| crystal | space group | functional | result |
|---|---|---|---|
| IrAl₃ intermetallic | #194 | r²SCAN | percent change of axes for 1 percent of volume (a) 0.32; percent change of axes for 1 percent of volume (c) 0.37 |
| Mn3WO6 | R-3 | r²SCAN+U | percent change of axes for 1 percent of volume (a) 0.26; percent change of axes for 1 percent of volume (c) 0.47 |
| orthorhombic GeS | #62 | r²SCAN+rVV10 | percent change of axes for 1 percent of volume (a) 0.48; percent change of axes for 1 percent of volume (b) -0.03; percent change of axes for 1 percent of volume (c) 0.55 |
| SrZr4(AsO4)6 | R-3 | r²SCAN | percent change of axes for 1 percent of volume (a) 0.49; percent change of axes for 1 percent of volume (c) 0.02 |
| alpha-Ta₅Si₃ | #140 | r²SCAN | percent change of axes for 1 percent of volume (a) 0.30; percent change of axes for 1 percent of volume (c) 0.40 |
| Cu7Ag | P4/mmm | r²SCAN | percent change of axes for 1 percent of volume (a) 0.33; percent change of axes for 1 percent of volume (c) 0.35 |
| BaNd2NiO5 | Immm | r²SCAN+U | percent change of axes for 1 percent of volume (a) 0.30; percent change of axes for 1 percent of volume (b) 0.38; percent change of axes for 1 percent of volume (c) 0.32 |
| barium vanadium oxide Ba₂V₃O₉ | #4 | r²SCAN+U | percent change of axes for 1 percent of volume (a) 0.77; percent change of axes for 1 percent of volume (b) -0.02; percent change of axes for 1 percent of volume (c) 0.33 |